Calculated properties

Crystal & Space group & System & Method & Remark & Result \\
\hline
HF$_2$⁻ attack, with NH$_4$⁺, on the Si-Si bond of Si(OH)F-Si in water, at an edge site of a ten-atom Si cluster capped with H that models a Si(100) surface & - & 3 extra explicit H2O, [preassociated etchant] = 1 M, associative mechanism & LC-ωPBE-D3(BJ)/SMD//B3LYP-D4 & this method missed its lab check & Gibbs free energy of activation ΔG‡ at 25 °C for the greatest climb from the reactants or any previously reached minimum 66.5 kJ mol⁻¹; log10 of the Eyring rate constant per bond (s⁻¹) at 25 °C and 1 M preassociated etchant 1.1 \\
adsorbate-free Ni(111) surface & - & ordered monolayer of the thiol C12H23F3S (R-SH → RS* + ½ H2, R = 12,12,12-trifluorododecyl), 3.21 molecules/nm², 1 per cell & optB88-vdW on rev-vdW-DF2 geometries & not checked against measurements; noisy by about 0.05 eV & bare-substrate work function 5.38 eV \\
shorted capacitor of polar (Pca21) Hf0.5Zr0.5O2 (001) on Ti-ended TiN(111) and under Au(111) & - & 8 cation planes thick, ordered alloy, rock-salt TiN and fcc Au strained to fit the film, abrupt single-domain model, polarization counted from cubic fluorite & PBEsol on r2SCAN+rVV10 geometries & not checked against measurements; an electrode reconstructed; such voltages were far off in lab checks, mostly with the wrong sign & built-in potential at zero displacement field (top minus bottom electron barrier) 1.93 V \\
gaseous CoH(iPr-amd) & - & name: (N,N'-diisopropylacetamidinato)hydridocobalt & binary-encounter-Bethe (BEB) theory on G0W0 levels//ωB97X-D3(BJ) & not checked against measurements & total electron ionization cross section at 50 eV 28.1 Å²; total electron ionization cross section at 70 eV 30.1 Å²; total electron ionization cross section at 100 eV 29.8 Å²; total electron ionization cross section at 200 eV 24.5 Å²; total electron ionization cross section at 500 eV 14.8 Å²; total electron ionization cross section at 1000 eV 9.13 Å² \\
hydroxylated monoclinic HfO2(001), with 7.6 bridging OH per nm² & - & surface Hf atom (bonded to 6 O, and to Cl of the adsorbate; 1.1 Å below the adsorbate-free surface's top heavy atom) beside intact adsorbed AlCl3, coverage 0.95 per nm² & r2SCAN+rVV10 & at best metastable, as a reacted form is lower & shortest Hf–O bond 2.05 Å; longest Hf-O bond distance 2.21 Å; interatomic distance of the Hf-Cl bond (substrate to adsorbate) 2.89 Å \\
wurtzite AlN & P63mc & interstitial N, charge -1, Cs symmetry & HSE06 at r2SCAN's lattice & - & bond length r(N–N) in the defect center 1.486 Å \\
β-Si3N4(10-10) with 4.5 NH2 and 4.5 NH per nm² & - & band of the rock of NH2 bonded to Si (2 modes per cell) at the reacting site before the step N-H* + SiMe3(NMe2) → N-SiMe3* + HNMe2, 1.3 nm² cell & rev-vdW-DF2 & not checked against measurements & infrared intensity per cell for polarization perpendicular to the surface 0.2 km/mol \\
hydroxylated MgO(111), with 13.1 bridging OH per nm² & - & etch step *Mg + *OH + HF(g) → *Mg-F + H2O(g) (HF turning OH into H2O), 0.91 nm² cell & r2SCAN+rVV10 & - & length of the new magnesium–fluorine bond in the reaction product 1.99 Å \\